First-principles data

1. SrPbPBr [Pmm2]: r²SCAN+rVV10 strong-absorption onset (α = 10 μm⁻¹) 1.815 eV, optical reflectivity at a wavelength of 589 nm 22.65 %, n at 589 nm 2.719, extinction coefficient at 589 nm 0.480, n at 193 nm 1.226, extinction coefficient at 193 nm 1.205
2. Na2Se5 [No. 12], strained +1.5% in shear between [001] and [010]: GW (G0W0 from HSE06) strong-absorption onset (α = 10 μm⁻¹) 2.210 eV, optical reflectivity at a wavelength of 589 nm 34.82 %, n at 589 nm 3.853, extinction coefficient at 589 nm 0.305, n at 193 nm 1.486, extinction coefficient at 193 nm 1.521
3. CdSc2SnO6 [No. 146]: r²SCANh strong-absorption onset (α = 10 μm⁻¹) 5.155 eV, optical reflectivity at a wavelength of 589 nm 11.45 %, n at 589 nm 2.023, extinction coefficient at 589 nm 0.000, n at 193 nm 2.660, extinction coefficient at 193 nm 0.622
4. CdBeTiSe4 [No. 82]: DFT (PBEsol) strong-absorption onset (α = 10 μm⁻¹) 1.861 eV, optical reflectivity at a wavelength of 589 nm 37.81 %, n at 589 nm 3.831, extinction coefficient at 589 nm 1.141, n at 193 nm 2.094, extinction coefficient at 193 nm 1.789
5. KAgC2N2 [No. 166]: hybrid DFT (HSE06) strong-absorption onset (α = 10 μm⁻¹) 4.742 eV, optical reflectivity at a wavelength of 589 nm 5.570 %, n at 589 nm 1.618, extinction coefficient at 589 nm 0.000, n at 193 nm 1.968, extinction coefficient at 193 nm 0.342 [experimental value: KAgC2N2 (P-31c): refractive index 1.63 (at 589 nm, along c, 298 K)]
6. Li4CdN2 [No. 12], -2.4% (0001) biaxial strain: PBE0-1/3 strong-absorption onset (α = 10 μm⁻¹) 4.037 eV, optical reflectivity at a wavelength of 589 nm 16.51 %, n at 589 nm 2.369, n at 193 nm 1.525, extinction coefficient at 193 nm 1.532
7. Mn3TeO6 [No. 148]: GW (G0W0 from r²SCAN) strong-absorption onset (α = 10 μm⁻¹) 4.279 eV, optical reflectivity at a wavelength of 589 nm 10.94 %, n at 589 nm 1.989, extinction coefficient at 589 nm 0.004, n at 193 nm 2.219, extinction coefficient at 193 nm 0.319
8. PbCu2SiTe4 [I222], on the lattice of BaCu2SiTe4: B1WC strong-absorption onset (α = 10 μm⁻¹) 2.127 eV, optical reflectivity at a wavelength of 589 nm 37.46 %, n at 589 nm 4.108, extinction coefficient at 589 nm 0.428, n at 193 nm 1.436, extinction coefficient at 193 nm 2.068